DFT results

When CuC$_2$O$_4$·3H$_2$O (space group No. 54) is calculated with r2SCAN+rVV10, the formation enthalpy is -1.06 eV/atom.

When Gd1 Na1 Se2 (space group No. 166) is calculated with r2SCAN+rVV10 shifted to the HSE06 gap, the calculated optical absorption onset relative to E$_g$ is 0.39 eV, the E$_{onset}$ (direct absorption, α = 10/μm) is 3.47 eV, the direct optical absorption coefficient α at λ = 589 nm is 0.00 per μm and the ideal PCE at 0.5 μm absorber thickness (direct transitions only) is 5.3 %.